According to DFT-PBEsol, rock salt TiC ((001)-plane biaxial strain: +1.6%) has a product of resistivity and electron mean free path in the ab plane of 23.52 10⁻¹⁶ Ω m², a ρ × λ parallel to the c axis of 24.55 10⁻¹⁶ Ω m², a total energy per atom referenced to zero strain of 9.159 meV atom⁻¹ and an average in-plane normal stress (+ tensile, − compressive) of 9.046 GPa.
At the DFT-PBEsol level, white tin (Sn) (+4.5% equibiaxial strain in (001), other strain components zero) shows a product of resistivity and electron mean free path in the ab plane of 7.637 10⁻¹⁶ Ω m², a ρ × λ parallel to the c axis of 9.418 10⁻¹⁶ Ω m², a total energy per atom referenced to zero strain of 39.30 meV atom⁻¹ and an average in-plane normal stress (+ tensile, − compressive) of 4.627 GPa.